First-principles data

PET-MAD-S 1.6 (machine-learned potential) gives Y2In2S (R-3m) ((0001)-plane biaxial strain: +2%) a lowest optical phonon at the zone centre (negative if imaginary) of 37.22 cm⁻¹.

r²SCAN predicts that AlInAsSb (R3m) has a density of 4.861 g/cm³, a mean distance to the nearest neighbour of 2.558 Å, a lattice constant a of 4.348 Å, a lattice constant c of 21.19 Å and a mean distance from the In site to its 4 nearest neighbours of 2.704 Å.

MACE-MPA-0 (machine-learned potential) gives Sc2B (P-3m1) (remark: doubtful: it includes the strain energy of another functional's geometry) an energy of formation of -0.1 eV per atom.

PBEsol gives VTaMoRu (P4mm) a resistivity at 300 K of 13 μΩ cm.